First-principles data

PET-OMat-S (machine-learned potential) gives a neutral B interstitial in HfTiGeSi3 [C2] (36-atom cell, from the pure elements) a defect formation enthalpy ΔHf of 1.0 eV.
PBEsol predicts that a neutral As-on-B antisite (next to 6 B) in B6As [R-3m] (56-atom cell, As-rich) has a defect formation enthalpy ΔHf of 4.3 eV.